{"formula": "Ti2Rh9Pd", "sg": "P4/mmm", "xc": "r²SCAN", "volume per atom [Å³ per atom]": 14.0}
{"formula": "Zr3Zn2Al", "sg": "P4/mmm", "xc": "r²SCAN", "CIELAB lightness L*": 77, "CIE a*": 2, "b*": 0.00, "C*": 2}
{"formula": "PtSiSb", "sg": "Pbca", "xc": "r²SCAN", "m_h* (∥ b) [m₀]": 0.22, "hole eff. mass (c direction) [m₀]": 0.25, "hole effective mass along the a axis [m₀]": 0.28}
{"formula": "CaGeN2", "sg": "Pna21", "xc": "r²SCAN", "E_hull [meV/atom]": 16, "atomisation energy per atom [eV atom⁻¹]": 4.68, "theoretical density [g/cm^3]": 4.31}
{"formula": "Rb3Ce2PuTe6", "sg": "C2/m", "xc": "r2SCAN+rVV10", "conduction-band effective mass at 15° from [101] [m₀]": 16, "electron effective mass m_e* along the b direction [m₀]": 27}
{"formula": "Sr3Pd2Ag4", "sg": "C2/m", "xc": "r²SCAN", "average QTAIM atomic volume of Sr [Å3]": 19.8, "average QTAIM atomic volume of Pd [Å3]": 29.1, "average QTAIM atomic volume of Ag [Å3]": 27.5}
{"formula": "SrRhPdAl5", "sg": "Imm2", "xc": "r²SCAN", "average QTAIM atomic volume of Sr [Å3]": 19.1, "average QTAIM atomic volume of Rh [Å3]": 36.4, "average QTAIM atomic volume of Pd [Å3]": 34.3, "average QTAIM atomic volume of Al [Å3]": 12.1}
{"formula": "Cs2MgZnP2", "sg": "Ibam", "xc": "HSE", "calculated direct gap E_g^dir [eV]": 1.50, "calculated band-gap energy (incl. SOC) [eV]": 1.47}
{"formula": "La2NiRh3Ge4", "sg": "P-4m2", "xc": "r²SCAN", "number of 4d electrons per rhodium atom in filled states": 8.4, "band center ε_4d − E_F of occupied Rh states [eV]": -2.74, "number of 4s electrons per germanium atom in filled states": 1.4, "band center ε_4s − E_F of occupied Ge states [eV]": -9.05, "number of 4p electrons per germanium atom in filled states": 2.8, "band center ε_4p − E_F of occupied Ge states [eV]": -3.32}
{"formula": "MnAu6Al", "sg": "I4/mmm", "xc": "r²SCAN", "CIELAB lightness L*": 81, "CIE a*": 1, "b*": 7, "C*": 7}
{"formula": "Y2Pd4ZnSn3", "sg": "P-4m2", "xc": "r²SCAN", "number of 4d electrons per yttrium atom in filled states": 2.0, "band center ε_4d − E_F of occupied Y states [eV]": -2.08, "number of 4d electrons per palladium atom in filled states": 9.3, "band center ε_4d − E_F of occupied Pd states [eV]": -3.39, "number of 3d electrons per zinc atom in filled states": 10, "band center ε_3d − E_F of occupied Zn states [eV]": -7.25}
{"formula": "Sr2NiCu3Ge4", "sg": "P-4m2", "xc": "r²SCAN", "number of 4p electrons per germanium atom in filled states": 3.4, "band center ε_4p − E_F of occupied Ge states [eV]": -2.91}
{"formula": "La2RhPt3As4", "sg": "P-4m2", "xc": "r²SCAN", "formation energy per atom [eV atom⁻¹]": -1.03}
{"formula": "Rh4AgIn5", "sg": "P4/mmm", "xc": "r²SCAN", "Im ε_inter at ħω = 3 eV": 9.8, "Im ε_inter at ħω = 5 eV": 9.3}
{"formula": "MgZrCuZn", "sg": "F-43m", "xc": "r²SCAN", "K_0 [GPa]": 100}
{"formula": "C36H30Cl6Te3", "sg": "R-3", "xc": "r2SCAN+rVV10", "number of 3p electrons per chlorine atom in filled states": 5.5, "centroid of the occupied Cl 3p PDOS (E_VBM = 0) [eV]": -1.64}